Simulation summary

At the ωB97M-V//ωB97X-D3(BJ) level, the ion-pair channel of gas-phase LaCl3(thf) under electron impact, e⁻ + LaCl3(thf) → LaCl3⁻ + C4H8O•⁺ + e⁻ (thf: tetrahydrofuran) (remark: not checked against measurements) shows a reaction threshold energy from thermochemistry at 0 K of 9.24 eV.

At the rev-vdW-DF2 level, the reaction Ti(CH3)Cl3* → TiCl3* + CH3* on Si-terminated C54-TiSi2(111) precovered with 3.7 N(CH3)2 per nm² (1.36 nm² cell) (remark: the barrier may be far too high, as the path may not begin at the reactant's lowest pose) shows a length of the breaking Ti-C bond in the transition state of 3.05 Å, an imaginary frequency of the transition state (magnitude, rigid slab) of 61 cm^-1, a net Bader charge on the adsorbate in the activated complex of -0.84 e and a change in forward activation energy on including zero-point energy of 0.03 eV.

At the RPBE on r²SCAN geometries level, La migration by the vacancy mechanism in NbSi2 in P6222 (on Si's site, paired with a vacancy of Si, rich limits set by the pure elements or spontaneous vacancies, ignoring other compounds) (remark: the same calculation in r2SCAN missed its lab check; diffusion in real samples may be far faster) shows a Q with thermal equilibrium vacancies (Nb-rich limit) of 1.35 eV and a Q with thermal equilibrium vacancies (Si-rich limit) of 2.14 eV.

At the transition-state theory on HSE06-D3(BJ)//r²SCAN+rVV10 with a ωB97M-V cluster correction level, the etch step (*O)SiF3 + H2O(g) → *OH + SiF3(OH)(g) (H2O breaking the last Si-O back bond; once the site has reacted with 2 HF) on a-SiO2 (4.1 F/nm²) (reacting Si initially has nearest neighbors F at 1.56, 1.57 and 1.57 Å and O at 1.60 Å and loses its bond to the one at 1.60 Å, 1.45 nm² cell) (remark: r2SCAN+rVV10 missed its lab check on barriers; one patch of a glass that a learned potential made; one site of one small amorphous model; the surface is metastable, as it has a lower form) shows a log10 of the elementary-step rate per free surface site in s⁻¹ from the gas at p = 1 Torr and T = 25 °C of -10.2, a log10 of the elementary-step rate per free surface site in s⁻¹ from the gas at p = 1 Torr and T = 250 °C of -5.1, a log10 of the elementary-step rate per free surface site in s⁻¹ from the gas at p = 1 Torr and T = 600 °C of -2.3, a log₁₀ of the surface reaction rate constant k (s⁻¹) from the adsorbed state at 25 °C of -8.3, a log₁₀ of the surface reaction rate constant k (s⁻¹) from the adsorbed state at 250 °C of 0.2 and a log₁₀ of the surface reaction rate constant k (s⁻¹) from the adsorbed state at 600 °C of 4.6.

According to rev-vdW-DF2 on r²SCAN+rVV10 geometries, the reaction Si-Si + CH3OH → Si-OCH3 + H-Si of one molecule with one Si-Si bond in a-Si:H with 10 at.% H (H12Si108 model) (one site selected for a low TS, d(Si–Si) = 2.47 Å, neighbors: 4 Si (attacked atom), 4 Si (leaving atom), angles to the bond at the leaving atom = 102°, 104°, 135°) (remark: barely checked against measurements; a learned potential made the glass; other bonds change too; some cells of the glass have a lower form; probably about 0.2 eV too low, to judge by coupled cluster on molecules; the highest of 3 saddles) has an ETS (vs. free gas + empty glass) of 0.43 eV.

According to RPBE//r²SCAN+rVV10, the etch reaction MnCl2(s) + CH3SH(g) → MnCl(SCH3)(g) + HCl(g) of bulk solid phase of MnCl2 in R-3m (remark: only r2SCAN+rVV10 has a lab check's verdict) has an overall energy of reaction per atom etched of 1.53 eV.

According to RPBE ΔSCF on r²SCAN+rVV10 geometries, a surface Mo atom (bonded to 10 Mo, and to Ti of the adsorbate; 0.1 Å below the adsorbate-free surface's top heavy atom) beside intact adsorbed TiF4 on bare Mo(110) (coverage 0.89 per nm²) (remark: its lab check passed, but had no case like this) has a BE(Mo 3d5/2) relative to the Fermi edge with single-line experimental calibration of 227.43 eV and a binding energy offset of the molybdenum 3d5/2 photoemission peak from the substrate's own peak of -0.47 eV.

According to r²SCAN on r²SCAN+rVV10 geometries, one NH3 molecule in amorphous Si40O70 cell representing SiOₓ at x = 1.75 (at one cell's bottleneck, in a ring of 10 Si and 9 O atoms, centred 1.86 Å from the nearest atom of the undisturbed glass, closest contact H to O 2.09 Å) (remark: not checked against measurements; the glass is a bond-switching model; a lower path may be missing) has an energy barrier for permeation from the gas phase to the highest saddle point on the most favourable path through the glass of 0.75 eV and an activation energy for diffusion, from the most stable site to the top of the easiest path through the glass of 1.25 eV.